Compound; Symmetry; System; Method; Remark; Energy of formation [eV/atom]
triclinic SnSi3As4S4; P1; -; PET-OMat-S+D3(BJ) (machine-learned potential); -; -0.29
monoclinic Cu4BeZnGe2Se6Te2; Pm; -; BEEF-vdW; -; -0.29
tetragonal Cu5Al4; I4/mmm; -; rSCAN; doubtful: it includes the strain energy of another functional's geometry; -0.15
orthorhombic Ta2Ni3PdAu2; Ibam; 25% unlike-species pairs, Ibam ordering; r2SCAN; -; -0.20
Y2MnPt4As3; P-4m2; -; mBEEF; doubtful: it includes the strain energy of another functional's geometry; -0.98
Sr2IrCd2; C2/m; -; r2SCAN+D3(BJ)-ATM+SOC; doubtful: it includes the strain energy of another functional's geometry; -0.28
orthorhombic UReB4; Cmmm; -; r2SCAN; doubtful: the cells may be in different spin or electronic states, so their differences needn't come from the stated change; -0.55
rhombohedral Ga3Al4P6N; R3m; -; r2SCAN; -; -0.55